DFT results

[RPBE] Cu self-diffusion along the Σ3 (112)[1-10] symmetric tilt grain boundary in fcc Cu (remark: the same calculation in r2SCAN missed its lab check): E_f(V_Cu) = 0.69 eV, formation energy E_f of the Cu self-interstitial defect = 1.12 eV
[DFT (PBEsol)] Cu self-diffusion along the coincidence interface of Cu(111) with N-terminated wurtzite AlN(000-1), domain-matched at 13:9 surface unit cells, 13.9° twist, AlN carrying strains of -2.2% and -2.2% (remark: the same calculation in r2SCAN missed its lab check; an idealized interface): E_f(V_Cu) = 0.50 eV, formation energy E_f of the Cu self-interstitial defect = -0.10 eV